Simulation summary

Cu substituting for Si at the Σ5 (310)[001] symmetric tilt grain boundary in fluorite NiSi2, substituting for Si 2.1 Å from the boundary plane, one solute atom per 0.92 nm²
functional: r2SCAN
remark: not checked against measurements
segregation energy from a substitutional site in bulk NiSi2 (negative if bound): 0.40 eV